Computed values

bond scission step AlI3* → AlI2* + I* on the Al/Ni-terminated (110) facet of NiAl decorated with Al adatoms at 12.8 nm⁻², supercell area of 0.94 nm²
functional: harmonic transition-state theory on rev-vdW-DF2
remark: this method missed its lab check on clean surfaces' barriers; may be too fast, as any rise to the separated fragments isn't counted
log10 of the forward rate constant in s⁻¹ (200 °C): 10.0
log10 of the forward rate constant in s⁻¹ (300 °C): 10.5
log10 of the forward rate constant in s⁻¹ (400 °C): 10.8
log10 of the reaction probability per collision from the gas (300 °C): 0.0

bond scission of adsorbed BH2 that gives BH* and H* on molybdenum (110)
functional: harmonic transition-state theory on RPBE//rev-vdW-DF2
log10 of the forward rate constant in s⁻¹ (200 °C): 9.6
log10 of the forward rate constant in s⁻¹ (300 °C): 10.3
log10 of the forward rate constant in s⁻¹ (400 °C): 10.7
log10 of the backward rate constant in s⁻¹ (300 °C, per site at unit coverages): 11.0

the reaction CH2CH* → CH2C* + H* on Pt(111)
functional: harmonic transition-state theory on rev-vdW-DF2
remark: this method missed its lab check on barriers
log10 of the forward rate constant in s⁻¹ (200 °C): 9.0
log10 of the forward rate constant in s⁻¹ (300 °C): 9.7
log10 of the forward rate constant in s⁻¹ (400 °C): 10.3
log10 of the backward rate constant in s⁻¹ (300 °C, per site at unit coverages): 6.4

CHOH* → HCO* + H* on the Al-terminated RuAl(100) surface
functional: harmonic transition-state theory on rev-vdW-DF2
remark: this method missed its lab check on barriers
log10 of the forward rate constant in s⁻¹ (200 °C): 7.7
log10 of the forward rate constant in s⁻¹ (300 °C): 8.6
log10 of the forward rate constant in s⁻¹ (400 °C): 9.3
log10 of the backward rate constant in s⁻¹ (300 °C, per site at unit coverages): 0.6

splitting of surface-bound Ta(NH3)I2 into surface-bound TaI2 and NH3 on the nitrogen-terminated (10-11) face of the epsilon phase of TaN
functional: harmonic transition-state theory on rev-vdW-DF2
remark: this method missed its lab check on barriers
log10 of the forward rate constant in s⁻¹ (200 °C): 1.7
log10 of the forward rate constant in s⁻¹ (300 °C): 3.9
log10 of the forward rate constant in s⁻¹ (400 °C): 5.4
log10 of the backward rate constant in s⁻¹ (300 °C, per site at unit coverages): 2.0

the reaction CH3CH2I* → CH2CH2I* + H* on Ni(111)
functional: harmonic transition-state theory on optB88-vdW//rev-vdW-DF2
remark: the same calculation in rev-vdW-DF2 missed its lab check on barriers; further bonds break past the saddle
log10 of the forward rate constant in s⁻¹ (200 °C): 3.6
log10 of the forward rate constant in s⁻¹ (300 °C): 5.2
log10 of the forward rate constant in s⁻¹ (400 °C): 6.3
log10 of the backward rate constant in s⁻¹ (300 °C, per site at unit coverages): 12.1
log10 of the reaction probability per collision from the gas (300 °C): -1.5

NH2NH* fragmentation step giving NH2* + NH* on an Ir(211) slab
functional: harmonic transition-state theory on optB88-vdW//rev-vdW-DF2
remark: the same calculation in rev-vdW-DF2 missed its lab check on barriers
log10 of the forward rate constant in s⁻¹ (200 °C): 9.3
log10 of the forward rate constant in s⁻¹ (300 °C): 10.2
log10 of the forward rate constant in s⁻¹ (400 °C): 10.9
log10 of the backward rate constant in s⁻¹ (300 °C, per site at unit coverages): -7.5

reaction Ru(acac)* → Ru* + acac* on Ru(0001), acac: acetylacetonate
functional: harmonic transition-state theory on rev-vdW-DF2
remark: this method missed its lab check on barriers
log10 of the forward rate constant in s⁻¹ (200 °C): 6.5
log10 of the forward rate constant in s⁻¹ (300 °C): 7.4
log10 of the forward rate constant in s⁻¹ (400 °C): 8.1
log10 of the backward rate constant in s⁻¹ (300 °C, per site at unit coverages): 7.1

bond scission of adsorbed CoCl2 that gives CoCl* and Cl* on cobalt (0001)
functional: harmonic transition-state theory on RPBE//rev-vdW-DF2
remark: it probably has a faster way to split
log10 of the forward rate constant in s⁻¹ (200 °C): 9.6
log10 of the forward rate constant in s⁻¹ (300 °C): 10.1
log10 of the forward rate constant in s⁻¹ (400 °C): 10.5
log10 of the backward rate constant in s⁻¹ (300 °C, per site at unit coverages): 8.3
log10 of the reaction probability per collision from the gas (300 °C): 0.0

SiH2Cl2* dissociation to SiHCl2* + H* over Br-precovered (8.8 nm⁻²), Si-terminated C54-TiSi2(111), supercell area of 1.36 nm²
functional: harmonic transition-state theory on rev-vdW-DF2
remark: this method missed its lab check on clean surfaces' barriers; the surface itself rearranges; the layer rearranges into a lower form than its reference; the layer has a lower arrangement that the search missed; counts from the reactant's rearranged layer; the top may be too high, as its layer is in a higher form than the reactant's; the search may have missed a lower arrangement of the layer; may include a further rebuilding of the surface; the layer is metastable
log10 of the forward rate constant in s⁻¹ (200 °C): -6.7
log10 of the forward rate constant in s⁻¹ (300 °C): -3.5
log10 of the forward rate constant in s⁻¹ (400 °C): -1.2

splitting of surface-bound C2H6 into 2 surface-bound CH3 fragments on aluminum-terminated Al3Ta(110)
functional: harmonic transition-state theory on r2SCAN+rVV10//rev-vdW-DF2
remark: the same calculation in rev-vdW-DF2 missed its lab check on barriers
log10 of the forward rate constant in s⁻¹ (200 °C): -16.3
log10 of the forward rate constant in s⁻¹ (300 °C): -11.4
log10 of the forward rate constant in s⁻¹ (400 °C): -8.0
log10 of the backward rate constant in s⁻¹ (300 °C, per site at unit coverages): -10.6
log10 of the reaction probability per collision from the gas (300 °C): -23.6

N,N'-dimethylacetamidinate (Me-amd) dissociation Al(Me-amd)(C2H5)2* → Al(C2H5)2* + Me-amd* on Al/Rh-terminated RhAl(110), Me-amd: N,N'-dimethylacetamidinate
functional: harmonic transition-state theory on optB88-vdW//rev-vdW-DF2
remark: the same calculation in rev-vdW-DF2 missed its lab check on barriers; only an estimate, as no saddle converged
log10 of the forward rate constant in s⁻¹ (200 °C): 11.1
log10 of the forward rate constant in s⁻¹ (300 °C): 11.3
log10 of the forward rate constant in s⁻¹ (400 °C): 11.6
log10 of the backward rate constant in s⁻¹ (300 °C, per site at unit coverages): 12.3
log10 of the reaction probability per collision from the gas (300 °C): 0.0

decomposition of adsorbed Ti(HBr)(NH2)Br3 to adsorbed Ti(NH2)Br3 and adsorbed HBr on N/Ti-terminated TiN(100)
functional: harmonic transition-state theory on RPBE//rev-vdW-DF2
remark: a bond is so stretched that an adsorbate may be little more than its pieces; freeing the products takes more than this barrier; only an estimate, as no saddle converged; a reactant or product has no intact minimum
log10 of the forward rate constant in s⁻¹ (200 °C): 13.0
log10 of the forward rate constant in s⁻¹ (300 °C): 12.9
log10 of the forward rate constant in s⁻¹ (400 °C): 12.8

SiH3I(ads) → SiH2I(ads) + H(ads) on TiSi(210) (Si termination, b < c < a setting)
functional: harmonic transition-state theory on rev-vdW-DF2
remark: this method missed its lab check on barriers; it probably has a faster way to split
log10 of the forward rate constant in s⁻¹ (200 °C): 11.8
log10 of the forward rate constant in s⁻¹ (300 °C): 12.1
log10 of the forward rate constant in s⁻¹ (400 °C): 12.3
log10 of the backward rate constant in s⁻¹ (300 °C, per site at unit coverages): 11.9
log10 of the reaction probability per collision from the gas (300 °C): 0.0

elementary step CH3Cl* → CH3* + Cl* on β-Mo2N(001) (Mo/N termination)
functional: harmonic transition-state theory on r2SCAN+rVV10//rev-vdW-DF2
remark: the same calculation in rev-vdW-DF2 missed its lab check on barriers; may include the slab's own magnetism
log10 of the forward rate constant in s⁻¹ (200 °C): 11.6
log10 of the forward rate constant in s⁻¹ (300 °C): 12.0
log10 of the forward rate constant in s⁻¹ (400 °C): 12.4
log10 of the backward rate constant in s⁻¹ (300 °C, per site at unit coverages): -6.1
log10 of the reaction probability per collision from the gas (300 °C): 0.0

SiCl2OC(CH3)(CHC(CH3)(O))* → acac* + SiCl2* on the Si-terminated (011) surface of MnP-type RhSi (b < a < c), acac: acetylacetonate
functional: harmonic transition-state theory on optB88-vdW//rev-vdW-DF2
remark: the same calculation in rev-vdW-DF2 missed its lab check on barriers; the saddle has no imaginary mode on a rigid slab
log10 of the forward rate constant in s⁻¹ (200 °C): 4.2
log10 of the forward rate constant in s⁻¹ (300 °C): 6.0
log10 of the forward rate constant in s⁻¹ (400 °C): 7.2
log10 of the backward rate constant in s⁻¹ (300 °C, per site at unit coverages): 9.8

W(OH)* → W* + OH* step on silicon-terminated tetragonal WSi2(112)
functional: harmonic transition-state theory on RPBE//rev-vdW-DF2
log10 of the forward rate constant in s⁻¹ (200 °C): -8.4
log10 of the forward rate constant in s⁻¹ (300 °C): -4.7
log10 of the forward rate constant in s⁻¹ (400 °C): -2.2
log10 of the backward rate constant in s⁻¹ (300 °C, per site at unit coverages): 1.7

bond scission of adsorbed CH3C(CH3)OH that gives CH3C(CH2)OH* and H* on rhodium (111)
functional: harmonic transition-state theory on optB88-vdW//rev-vdW-DF2
remark: the same calculation in rev-vdW-DF2 missed its lab check on barriers
log10 of the forward rate constant in s⁻¹ (200 °C): 7.4
log10 of the forward rate constant in s⁻¹ (300 °C): 8.4
log10 of the forward rate constant in s⁻¹ (400 °C): 9.1
log10 of the backward rate constant in s⁻¹ (300 °C, per site at unit coverages): 6.3

the reaction CHNH* → HCN* + H* on Al/Ir-terminated IrAl(110)
functional: harmonic transition-state theory on RPBE//rev-vdW-DF2
log10 of the forward rate constant in s⁻¹ (200 °C): -0.1
log10 of the forward rate constant in s⁻¹ (300 °C): 2.3
log10 of the forward rate constant in s⁻¹ (400 °C): 4.0
log10 of the backward rate constant in s⁻¹ (300 °C, per site at unit coverages): 3.0

splitting of SiH2CH3* into CH3* and SiH2* on the Mo3Si(110) surface with silicon as the outermost layer
functional: harmonic transition-state theory on RPBE//rev-vdW-DF2
log10 of the forward rate constant in s⁻¹ (200 °C): 1.0
log10 of the forward rate constant in s⁻¹ (300 °C): 3.0
log10 of the forward rate constant in s⁻¹ (400 °C): 4.4
log10 of the backward rate constant in s⁻¹ (300 °C, per site at unit coverages): 4.9

SiBrN(CH3)2* → SiN(CH3)2* + Br* on the Si-terminated TaSi2(10-12) surface
functional: harmonic transition-state theory on r2SCAN+rVV10//rev-vdW-DF2
remark: the same calculation in rev-vdW-DF2 missed its lab check on barriers
log10 of the forward rate constant in s⁻¹ (200 °C): 5.7
log10 of the forward rate constant in s⁻¹ (300 °C): 7.1
log10 of the forward rate constant in s⁻¹ (400 °C): 8.0
log10 of the backward rate constant in s⁻¹ (300 °C, per site at unit coverages): 3.4

CCC(ads) → C2(ads) + C(ads) on Si-terminated Mo5Si3(110)
functional: harmonic transition-state theory on RPBE//rev-vdW-DF2
remark: the saddle has no imaginary mode on a rigid slab
log10 of the forward rate constant in s⁻¹ (200 °C): -8.0
log10 of the forward rate constant in s⁻¹ (300 °C): -4.4
log10 of the forward rate constant in s⁻¹ (400 °C): -1.8
log10 of the backward rate constant in s⁻¹ (300 °C, per site at unit coverages): 7.5

the reaction WO(Cp)* → WO* + (Cp)* on W(110)
functional: harmonic transition-state theory on RPBE//rev-vdW-DF2
log10 of the forward rate constant in s⁻¹ (200 °C): -3.3
log10 of the forward rate constant in s⁻¹ (300 °C): -0.6
log10 of the forward rate constant in s⁻¹ (400 °C): 1.3
log10 of the backward rate constant in s⁻¹ (300 °C, per site at unit coverages): 6.0

H atom transfer from adsorbed CH3CH2CH2CH2 to the Al-terminated θ-CuAl2(001) surface, leaving CH3CH2CH2CH*
functional: harmonic transition-state theory on RPBE//rev-vdW-DF2
log10 of the forward rate constant in s⁻¹ (200 °C): -1.9
log10 of the forward rate constant in s⁻¹ (300 °C): 0.8
log10 of the forward rate constant in s⁻¹ (400 °C): 2.6
log10 of the backward rate constant in s⁻¹ (300 °C, per site at unit coverages): 0.8

the reaction CHNCH* → HCN* + CH* on Si-terminated tetragonal MoSi2(112)
functional: harmonic transition-state theory on r2SCAN+rVV10//rev-vdW-DF2
remark: the same calculation in rev-vdW-DF2 missed its lab check on barriers; the surface itself rearranges
log10 of the forward rate constant in s⁻¹ (200 °C): 0.8
log10 of the forward rate constant in s⁻¹ (300 °C): 2.9
log10 of the forward rate constant in s⁻¹ (400 °C): 4.4
log10 of the backward rate constant in s⁻¹ (300 °C, per site at unit coverages): -5.8

SiCl3F_ad → SiCl3_ad + F_ad on PtSi (011) (Si-terminated, axes b < a < c)
functional: harmonic transition-state theory on RPBE//rev-vdW-DF2
remark: the reactant is unbound in this method, so this means little
log10 of the forward rate constant in s⁻¹ (200 °C): 0.9
log10 of the forward rate constant in s⁻¹ (300 °C): 2.9
log10 of the forward rate constant in s⁻¹ (400 °C): 4.3

CHC(O)CHO + O → CHC(O)CO + OH reaction with all species adsorbed on Cu(111)
functional: harmonic transition-state theory on rev-vdW-DF2
remark: this method missed its lab check on barriers
log10 of the forward rate constant in s⁻¹ (200 °C, per site at unit coverages): 5.4
log10 of the forward rate constant in s⁻¹ (300 °C, per site at unit coverages): 6.8
log10 of the forward rate constant in s⁻¹ (400 °C, per site at unit coverages): 7.7
log10 of the backward rate constant in s⁻¹ (300 °C, per site at unit coverages): 6.0

reaction Ti(CH3CH(CH2)CH3)CpCl2* → Ti(CH3C(CH2)CH3)CpCl2* + H* on Al-terminated γ-TiAl(110)
functional: harmonic transition-state theory on r2SCAN+rVV10//rev-vdW-DF2
remark: the same calculation in rev-vdW-DF2 missed its lab check on barriers; the energy of spin polarization is rev-vdW-DF2's; the barrier may be too low, as DFT didn't follow the whole path; the barrier may be far too high, as the path may not begin at the reactant's lowest pose; the slab's lower magnetic state isn't used
log10 of the forward rate constant in s⁻¹ (200 °C): 2.5
log10 of the forward rate constant in s⁻¹ (300 °C): 4.3
log10 of the forward rate constant in s⁻¹ (400 °C): 5.6
log10 of the backward rate constant in s⁻¹ (300 °C, per site at unit coverages): 5.4